Calculated properties

At the the study of doping limits (r2SCAN, against HSE06's band edges) level, CuGeAsS in R3m shows a CBM energy minus n-type Fermi-level pinning energy of -0.47 eV and a lowest Fermi level attainable by p-type doping, referenced to the VBM of -0.78 eV.
At the r2SCAN+U level, a beryllium interstitial defect in Mn1 Na2 O8 Sr1 V2 in #14 shows a Be–host binding energy for a single guest atom of 0.49 eV, an effective volume of one added beryllium atom of 7.5 Å^3 and a change in total cell magnetisation on addition of one beryllium atom of 2 μ_B.
At the r2SCAN+rVV10 level, SrAu2SiSe4 in I222 shows an average volume per atom of 25.9 Å^3/atom.
At the HSE06 level, BiMn2O6 in P-31m shows a maximum atomic magnetic moment μ_max of 2.55 μ_B and a saturation magnetic polarisation J_s of 0.00 T.